DFT results

trigonal CdHgS₂ in P3m1, trigonal was studied in DFT (LDA), where its volume equals 24.2 Å³/atom. orthorhombic PdPtS₂ in Pmm2, orthorhombic was studied in RPBE (remark: doubtful: so small a gap may close between the k-points), where its calculated band gap equals 0.03 eV. Within DFT-r2SCAN, monoclinic FeNbO₂Se₂ in P2/m, monoclinic (spin-polarized, FM) is found to have a net moment of 0.72 μB/atom. monoclinic TaNbBi₂ in Pc, monoclinic was studied in PET-OMAD-S (machine-learned potential), where its lowest optical phonon at the zone centre (negative if imaginary) equals 42.49 cm⁻¹. Within DFT-r2SCAN, monoclinic Ge₄SSe₂Te in Pm, monoclinic (remark: doubtful: it includes the strain energy of another functional's geometry) is found to have an energy of formation of -0.14 eV/atom. tetragonal TaNbC₂ in P4/mmm, tetragonal (lattice fixed to that of TaNbN₂) was studied in DFT (LDA), where its density of states within about 0.2 eV of the Fermi level equals 0.327 states/eV per atom. ScInN2 in P4/mmm was studied in DFT-PBEsol, where its elastic constant C33 equals 310.9 GPa, its elastic constant C44 equals 129.2 GPa, its Poisson's ratio (Hill average) equals 0.242, its longitudinal speed of sound in a polycrystal equals 7.378 km/s, its transverse speed of sound in a polycrystal equals 4.302 km/s and its elastic Debye temperature equals 621.6 K. trigonal Mn₂SSe in P3m1, trigonal was studied in DFT-HSE06 (remark: not the ground state), where its largest spin moment on one atom equals 4.537 μB. In5PAs2Sb2 in R3m (-1.5% biaxial strain in the (0001) plane) was studied in DFT-PBE, where its volume equals 31.0 Å³/atom. cubic Pb₂Ge in Fm3̄m, cubic was studied in DFT (LDA), where its volume equals 28.3 Å³/atom. Within SCAN, tetragonal PbAl₂ZrO₆ in P4/mmm, tetragonal is found to have an elastic constant C33 of 374.2 GPa, an elastic constant C44 of 151.7 GPa, a Poisson's ratio (Hill average) of 0.236, a longitudinal speed of sound in a polycrystal of 7.457 km/s, a transverse speed of sound in a polycrystal of 4.384 km/s and an elastic Debye temperature of 670.0 K. trigonal In₆N₅P in P3m1, trigonal was studied in PET-OMat-S (machine-learned potential), where its lowest optical phonon at the zone centre (negative if imaginary) equals 35.94 cm⁻¹.